Calculated properties

With PET-OMAD-S (machine-learned potential), we obtain for cubic PtAg3 (#221) (ε_[111] = +2%, uniaxial) (remark: without LO-TO splitting) a highest Γ-point phonon frequency of 186 cm-1. Calculations on tetragonal AgIn3As2S2 (#115) (at a pressure of 3 GPa) with LDA yield a lowest ω_opt(Γ) (< 0 if imaginary) of 22.63 cm-1. Calculations on Na2HgSnSe4 (I-4) with r²SCAN yield a harmonic mean of the directional hole effective masses of 0.554 m_e, a GH of 6.74 GPa, a modulus of elasticity (Hill average) of 18.61 GPa, a C11 of 42.54 GPa, a C12 of 24.25 GPa and a C13 of 24.97 GPa. With HSE06+D3(BJ), we obtain for YZnNS (R-3m) a theoretical band gap of 1.9 eV. Calculations on CaYAuAg (F-43m) with PBEsol yield a lowest ω_opt(Γ) (< 0 if imaginary) of 58.64 cm-1, an e-ph coupling constant of 0.400 and an electronic mean free path at T = 300 K of 6.624 nm. Calculations on hexagonal V4AuC2P (#187) with r²SCAN+SOC yield an electronic DOS in a window of about ±0.2 eV centered on the Fermi energy of 0.654 states/eV per atom. Calculations on tetragonal SbAlPAs (#115) with r²SCAN yield a mass density of 4.028 g/cm3, an average nearest-neighbor distance of 2.497 Å, a unit-cell edge length a of 4.061 Å, a unit-cell parameter c of 12.73 Å and an average distance from the Sb site to its 4 nearest neighbors of 2.757 Å. Calculations on tetragonal LuCoSi (#129) with HSE06 yield a ΔHf of -0.6 eV per atom. With PBEsol, we obtain for β-CuCNS (#186) a unit-cell edge length a of 3.752 Å, a unit-cell parameter c of 10.86 Å, a mass density of 3.050 g/cm3 and an average nearest-neighbor distance of 1.469 Å. In experiments on it, a = 3.856, c = 10.97 Å (β, 2H, single crystal, X-ray diffraction). In experiments on CuCNS (phase not stated), the density is 2843 kg/m³ (298 K). With r²SCAN, we obtain for tetragonal V3Au2 (#139) an electronic DOS in a window of about ±0.2 eV centered on the Fermi energy of 0.726 states/eV per atom. Calculations on In2ZnHfN4 (Pm) with PBEsol yield a volume of 14 A^3/atom. Calculations on orthorhombic NaHClF (#31) with PBEsol yield a mean clamped-ion dielectric constant of 2.225 and a mean long-wavelength refractive index of 1.492. Calculations on monoclinic Sb3InSe2S2Te2 (#8) with rVV10 (remark: without LO-TO splitting) yield a highest Γ-point phonon frequency of 234 cm-1. With MACE-MPA-0 (machine-learned potential), we obtain for tetragonal Y2ScInN4 (#123) ((001) biaxial strain, ε = -1.5%) a volume of 13 A^3/atom. Calculations on monoclinic Cu2HgGeSSe3 (#8) with PET-MAD-S 1.6 (machine-learned potential) yield a bulk elastic modulus of 60 GPa. Calculations on hexagonal Zr6RuAlC4 (#187) with PBEsol (remark: without LO-TO splitting) yield a highest Γ-point phonon frequency of 604 cm-1.